DFT-HSE06 predicts that trigonal MoAl2La3O9 (P-3m1) has a max abs(m) in Mo atomic spheres of 1.51 Bohr magnetons.

DFT-r2SCAN predicts that Ti2Rh9Cu (P4/mmm) has an average Bader volume of Ti of 8.8 Å³, an average Bader volume of Rh of 15.2 Å³ and an average Bader volume of Cu of 10.5 Å³.

DFT-r2SCAN gives monoclinic Al4HgO7 (C2/c) a computed electronic band gap of 2.7 eV.

DFT-r2SCAN predicts that tetragonal In2ZnMg9 (P4/mmm) has a Zn 3d orbital occupancy per atom of 10, a normalized first moment of the occupied Zn 3d projected density of states about EF of -7.37 eV, an In 5s orbital occupancy per atom of 1.7, a normalized first moment of the occupied In 5s projected density of states about EF of -5.61 eV, an In 5p orbital occupancy per atom of 3.6 and a normalized first moment of the occupied In 5p projected density of states about EF of -2.52 eV.

r²SCAN+rVV10 gives monoclinic Nb3Rb2Cl9 (C2/m) a computed minimum direct band gap of 1.21 eV.

DFT-r2SCAN gives tetragonal IrHf2 (I4/mcm) a reflectance at 450 nm of 51 %, a reflectance at 550 nm of 49 %, a reflectance at 633 nm of 54 % and a reflectance at 650 nm of 54 %.

DFT-r2SCAN gives monoclinic HfNpLi2O6 (P21/c) a magnitude of ms(Np) with SOC of 0.94 Bohr magnetons.

r²SCAN+rVV10 predicts that MgB3O3(OH)5·5H2O (P-1) has a H–O nearest-neighbor distance of 0.97 Å, a B–O nearest-neighbor distance of 1.36 Å and a Mg–O nearest-neighbor distance of 2.01 Å.